ordered CaS0.8Se0.2 (space group No. 12), (010) face, 6.0 Å thick film
functional: r²SCAN
E_vac − E_VBM: 4.17 eV

Fe3Ir (space group No. 225)
functional: r²SCAN
V/N: 12.7 Å³ per atom

Ti2PtSi2 (space group P4/mbm), (100) surface, 6.2 Å film
functional: WC
density of states within about 0.2 eV of the Fermi energy: 0.762 states/eV per atom

FeCo3Ni2 (space group No. 156)
functional: HISS
calculated band gap Eg: 0.00 eV

SrGe, (001)-oriented slab, slab thickness of about 10 Å
functional: GGA-PBEsol
lattice parameter a: 4.764 Å
unit-cell parameter b: 11.32 Å
average nearest-neighbor distance ⟨dNN⟩: 2.895 Å
thickness excluding van der Waals radii: 8.762 Å

V2GaC MAX phase, Li_Ga defect, substitution level 1/8
functional: HSE
density of states within about 0.4 eV of the Fermi energy: 0.388 states/eV per atom

WVS2Se2 (space group No. 1), Bi_S defect (site 4 of 4), substitution level 1/8
functional: r2SCAN+D3(BJ)
energy of substitution: 2.51 eV

FePtNi4 (space group P2/m)
functional: GGA-PBEsol
V/N: 11.4 Å³ per atom

Cu2Ni3Ge2 (space group R-3m)
functional: GGA-PBEsol
C33: 242.2 GPa
C44: 37.48 GPa
Poisson's ratio from the Hill-averaged bulk and shear moduli: 0.368
speed of sound (longitudinal, polycrystalline): 5.064 km/s
speed of sound (shear waves, polycrystal): 2.317 km/s
Debye temperature ΘD from the average sound velocity: 340.1 K

Ni2AgIn (space group No. 164), Sn_In defect (6-fold site), substitution level 1/9
functional: PET-MAD-S 1.6 (machine-learned potential)
energy of substitution: -0.20 eV

WRh3 (space group No. 139)
functional: r²SCAN
calculated band gap Eg: 0.00 eV

Pt3CuAl6 (space group P3m1)
functional: GGA-PBEsol
calculated band gap Eg: 0.00 eV

NiAuTe4 (space group No. 10)
functional: r²SCAN
density of states within about 0.4 eV of the Fermi energy: 0.504 states/eV per atom

Yb4Rh7Sb6 (space group No. 229), Ag_Rh defect (6-fold site), substitution level 1/14
functional: GGA-PBEsol
density of states within about 0.4 eV of the Fermi energy: 4.006 states/eV per atom

BiAlO3, (001)-oriented slab, film thickness ~10 Å, plane indexed on the ordered lattice, La replacing the outermost Bi atoms
functional: DFT-LDA
calculated band gap Eg: 2.95 eV

Ba3Mg2Zn (space group No. 123), (110) face, 11.6 Å thick film
functional: r²SCAN
work function φ: 2.43 eV

Sn7SiC4Ge4 (space group Cm)
functional: r²SCAN
average distance d_avg from Si to the 2 nearest atoms: 1.928 Å
average distance d_avg from Sn to the 2 nearest atoms: 2.254 Å

SrH4O2Cl2 (space group C2/c), Br substituting for Cl, 1 in 8
functional: DFT-LDA
calculated largest spacing between adjacent energy levels near the Fermi level: 4.798 eV
calculated energy of the lowest unoccupied state relative to the highest occupied state: 4.798 eV

HfTa3V4C8 (space group No. 6), neutral Hf_Ta defect (site 1 of 3), 32-atom supercell, referenced to the pure elements
functional: PET-OMat-S (machine-learned potential)
defect formation energy: -0.63 eV

Ti3Pd2PtIn3 (space group No. 189)
functional: LAK
density of states within about 0.4 eV of the Fermi energy: 0.444 states/eV per atom
spin polarization near EF: 19.32 %
largest on-site spin moment: 0.565 Bohr magnetons

Ca4Au2Ge (space group No. 166), (10-11) face, 12.9 Å thick film
functional: r2SCAN+rVV10
remark: doubtful: it includes the strain energy of another functional's geometry
E_surf: 0.85 J/m2

Lu2Pt (space group No. 62), (001) face, 12.7 Å thick film
functional: HSE
work function φ: 2.91 eV

CaZn4Ge3 (space group No. 123), As_Ge defect (8-fold site), substitution level 1/12
functional: GGA-PBEsol
density of states within about 0.4 eV of the Fermi energy: 0.210 states/eV per atom

CaIrSn3 (space group No. 107), neutral Sn_i defect, 25-atom supercell, referenced to the pure elements
functional: HSE
remark: doubtful: it includes the strain energy of another functional's geometry
defect formation energy: 1.07 eV